MgYPt4 intermetallic in F-43m by DFT-PBEsol -> bulk modulus 182 GPa
CaNiCu intermetallic in Imma by DFT-PBEsol -> bulk modulus 91 GPa
Ni6BSn2 in Fm-3m by DFT-PBEsol -> lowest optical phonon at the zone centre (negative if imaginary) 96.67 cm⁻¹, electron-phonon coupling constant λ 0.275, electrons' mean free path at 300 K 5.846 nm
SnHfO3 in R3m, -4.5% biaxial strain in the (0001) plane, other dimensions held by DFT-PBEsol (remark: without LO-TO splitting) -> highest zone-center phonon frequency 730 cm-1
MgPtPd2 intermetallic in P4/mmm, -2% biaxial strain in the (001) plane by LAK -> density of states within about 0.2 eV of the Fermi level 0.928 states/eV per atom, mean Fermi velocity 3.926 10⁵ m/s
lithium lanthanum selenide LiLaSe2 in P-3m1 by mBJ (remark: doubtful) -> hole mass (harmonic mean over directions) 0.786 m_e
ordered AlAs0.25Sb0.75 in P3m1, +3% uniaxial strain along [0001] by DFT-r2SCAN -> calculated band gap 0.66 eV
FeNiP in P4/nmm by DFT-r2SCAN -> volume 11.4 Å³/atom
1T-tantalum diselenide, +0.8% uniaxial strain along [11-20] by r²SCAN+D3(BJ) -> mean transverse strain -0.155 %
lithium cadmium indium selenide LiCdInSe3 in Cm, -1.2% biaxial strain in the (001) plane by DFT-r2SCAN -> volume 26.8 Å³/atom
ordered Cd0.5Zn0.5SiSb0.5P1.5 in P1 by SevenNet-l3i5 (machine-learned potential) -> volume 22.6 Å³/atom
MnCo2Al intermetallic in Fm-3m by vdW-DF2 -> lowest optical phonon at the zone centre (negative if imaginary) 220.8 cm⁻¹